the gas-phase reaction [BEtCl2]2 → 2 BEtCl2
functional: r2SCAN-D4//PBE0-D3(BJ)
remark: not checked against measurements; the dimer is a loose pair
dissociation enthalpy ΔH at 298 K: 14.0 kJ mol⁻¹

bare Cu(111), reaction [C6H6N]* + CoCp2 → C5H5* + [C6H6N]Co(C5H5) (CoCp2 = bis(cyclopentadienyl)cobalt) at a full inhibitor layer of aniline (bound by aniline → C6H6N* + ½ H2; 5.4 per nm²), 1.48 nm² cell
functional: optB88-vdW//r2SCAN+rVV10
remark: not checked against measurements; a surface atom is drawn up, over an unknown barrier; an inhibitor lifts off the surface, over an unknown barrier; from a constrained structure, not a true saddle
transition-state energy relative to the separated reactants: 2.30 eV
activation energy from the adsorbed state: 3.07 eV

a-InGaZnO (In:Ga:Zn = 10:1:1), O vacancy (charge +1)
functional: HSE06 on r2SCAN geometries
remark: not checked against measurements; a learned potential made the glass; such forms are almost never the stable ones; some sites may ionize in a larger cell; some sites ionize in HSE06
σ of the entire EPR pattern (In, Ga and H hfs), avg. of 9 sites: 229.7 mT
rms width of the whole ESR spectrum from In, Ga and H hyperfine splittings (smallest of 9 sites): 44.7 mT
SD of the complete ESR hyperfine pattern from In, Ga and H (maximum of 9 sites): 495.8 mT
1σ spread over 9 sites in the rms width of the full EPR spectrum due to In, Ga and H hyperfine splittings: 152.7 mT

gas-phase dissociative ionization e⁻ + GeCp2 → GeCp⁺ + Cp + 2 e⁻
functional: PBE0-D3(BJ)//ωB97X-D3(BJ)
remark: not checked against measurements
thermodynamic threshold (T = 0 K): 7.80 eV

TiO2 in the rutile structure with Al on 2 of the Ti sites and 1 O site left vacant in 8 formula units, single-domain (100) film held at -1% biaxial strain, 0 K, fixed cell, most favorable configuration found, space group P1, ideal rutile coordinate system
functional: PBEsol
remark: the same calculation in r2SCAN+rVV10 missed its lab check; undoped rutile TiO2 comes out much too soft
large-signal out-of-plane permittivity over ±1 MV/cm: 29.9
P_ind normal to the film (E = 1 MV/cm, stiffer sense): 2.49 μC/cm²
out-of-plane energy storage density at 1 MV/cm (stiffer polarity): 1.23 J/cm³

a-InGaZnO (In:Ga:Zn = 1:1:4), O atom (bonded to 1 In and 3 Zn; 2.67 Å from the defect) (the higher in coupling of 2 such) at an O vacancy holding one H (charge -1; as H on metal; the missing O was bonded to 4 Zn; nearest metals Zn at 1.5 Å, Zn at 1.7 Å, In at 2.1 Å, Zn at 2.7 Å and Zn at 3.3 Å)
functional: r2SCAN
remark: such values missed their lab check; a learned potential made the glass; it may ionize in a larger cell; metals trap two of the electrons, and in HSE06 such forms are almost never as stable as charge +1
C_Q(¹⁷O): 2.71 MHz
quadrupole asymmetry parameter η: 0.03

interstitial H in amorphous Ga2O3, 180-atom sample no. 3
functional: HSE06 (relaxed in HSE06) + transition-state theory with r2SCAN prefactors
remark: a learned potential made the glass; the activation energy is too high, to judge by measurements
activation energy Ea for diffusion of the defect with charge +1 between 100 and 400 °C: 1.24 eV
Arrhenius pre-exponential of the diffusivity as log10(D0 in cm²/s), q = +1, T = 100–400 °C: -1.3

gaseous SOBr⁺, cation of: bromooxosulfur
functional: ωB97M-V//ωB97X-D3(BJ)
ground state multiplicity M: 1

Sn(NMe2)4 adsorbed on Si0.5Ge0.5(100)-(2×1), with one H on each dimer atom, coverage 0.82 per nm², reacted: split into SnC6H18N3 (on Ge) and C2H6N (on Si), 1 Sn-N bond opened
functional: rev-vdW-DF2//r2SCAN+rVV10
remark: not checked against measurements; one random arrangement of the alloy; other products may be lower
reactive adsorption energy from the gas (negative if exothermic): -1.38 eV

gaseous Hf(NMe2)(OH)3⁺, doublet, cation of: (dimethylamido)trihydroxohafnium
functional: ωB97X-D3(BJ)
charge on the Hf atom from Hirshfeld population analysis (HPA): 0.97 e
Hirshfeld partial charge of the N(CH3)2 ligand: 0.48 e
Hirshfeld partial charge of each hydroxide ligand: -0.15 e
Hirshfeld spin on Hf: 0.03
spin population (Hirshfeld) on N(CH3)2: 0.95
Hirshfeld spin per OH ligand: 0.00

reaction cyclo[CH2CH2CH2CHCH]* → cyclo[CH2CH2CHCHCH]* + H* on Si-terminated C49-TiSi2(021) (axes a < c < b)
functional: RPBE//rev-vdW-DF2
forward activation barrier from the adsorbed reactant: 1.30 eV
saddle-point energy with respect to the gaseous reactant: 1.05 eV

4H-SiC, carbon divacancy (v_C–v_C), 4H polytype, charge 0, on the C site with 4 Si at 1.89 Å, atom: Si with 2 C at 2.14 to 2.18 Å and 3 Si at 2.32 to 2.43 Å, 1.1 Å from the defect
functional: r2SCAN
remark: the vacancy's electrons may be shared out unevenly
QTAIM atomic charge of Si in the ground state: 1.19 e
defect-induced change in the Bader charge on silicon: -1.54 e

wurtzite ZnO (P63mc), Cd-for-Zn substitution (Cd_Zn), N_defect = 1E+20 cm-3, zero defect charge
functional: HSE06 (partly with r2SCAN force constants) + T-matrix and Boltzmann transport
remark: the same calculation in r2SCAN missed its lab check; the longest shear waves are probably too slow
average inverse relaxation time for phonon-defect scattering at 0.5 THz: 0.019 ns⁻¹
average inverse relaxation time for phonon-defect scattering at 1 THz: 0.36 ns⁻¹

RuSi (Pm-3m), H trapped at a vacancy of Ru, H next to 1 Ru and 4 Si, including the vacancy's formation, H taken from H2 gas, removed Ru referred to the pure element
functional: r2SCAN
remark: not checked against measurements
dissolution energy neglecting zero-point vibrations: 2.89 eV
dissolution energy including zero-point vibrational energy: 2.95 eV

Rh2Si (Pnma), ideal stoichiometry
functional: r2SCAN + transition-state theory with r2SCAN vibrations
remark: this method missed its lab check on diffusion in compounds; a lower path may exist
diffusion activation energy Q of Si along [100] for net transport, not tracer diffusion, at 300 °C: 4.08 eV
log₁₀ of the a-axis Si diffusivity for net mass transport (not the tracer diffusivity) in cm²/s at 100 °C: -54.9
log₁₀ of the a-axis Si diffusivity for net mass transport (not the tracer diffusivity) in cm²/s at 300 °C: -35.7
log₁₀ of the a-axis Si diffusivity for net mass transport (not the tracer diffusivity) in cm²/s at 400 °C: -30.4
a-axis diffusion prefactor D0 for net transport of silicon, not tracer: 1 cm²/s
ΔV* for Si diffusion ∥ a (net transport, not tracer): 1.28 atomic volumes

bare Pnma-NiSi(010) (shortest cell edge along b), O atom (bonded to N, and to Si of the surface) of intact adsorbed NO, θ = 0.89 nm⁻²
functional: r2SCAN ΔSCF on r2SCAN+rVV10 geometries
remark: not checked against measurements; the thin slab distorts; the surface is metastable, as it has a lower form; at best metastable, as a reacted form is lower
shift in O 1s core ionisation energy (binding energy plus adsorbate-free surface work function) relative to oxygen attached to 2 H in H2O gas: -4.12 eV
initial-state (IS) shift of the O 1s core-electron binding energy from that of O attached to 2 H in gaseous H2O, corrected by adding the adsorbate-free surface's work function: 1.31 eV
O 1s binding-energy shift due to final-state effects, relative to oxygen bonded to 2 hydrogen atoms in gaseous H2O, after adding the work function of the surface without adsorbates: -5.43 eV